DFT results

We ran HSE on CdNi2AgSc4 (space group R-3m) and found that its computed band gap is 0.0 eV.

We ran v2-sregTM on Ga3Al3Rh4Ir2 (space group Pmmm) (+0.8% uniaxial strain along [100]) and found that its computed band gap is 0.0 eV.

When RuNi5 (space group Amm2) (+3.6% biaxial strain in the (010) plane) is calculated with r²SCAN, the computed band gap is 0.0 eV.

When Au2TlKI4 (space group I222) (-3.6% biaxial strain in the (010) plane, other dimensions held) is calculated with GGA-PBEsol, the computed band gap is 1.6 eV.

We ran HSE on CdMg3NaP3 (space group Pmm2) and found that its computed band gap is 1.2 eV.

We ran HSE on B2 rhodium aluminide (space group Pm-3m) (+0.75% biaxial strain in the (001) plane) and found that its computed band gap is 0.0 eV.

When W2TiCr2N5 (space group P3m1) (+1% biaxial strain in the (0001) plane) is calculated with GGA-PBEsol, the computed band gap is 0.0 eV.

When Al2PtRu (space group P4/mmm) is calculated with HSE12s, the computed band gap is 0.0 eV.

We ran r²SCAN on In4AsPSb2 (space group I-4) and found that its computed band gap is 0.2 eV.

We ran HSE on YbH4As2 (space group I41/amd) (remark: 4f levels left out) and found that its computed band gap is 2.7 eV.

We ran GGA-PBEsol on Zn3Cd2MgTe6 (space group Cm) (-2.25% biaxial strain in the (010) plane, other dimensions held) and found that its computed band gap is 1.0 eV.

When AlInZrNb (space group P4mm) is calculated with HSE, the computed band gap is 0.0 eV.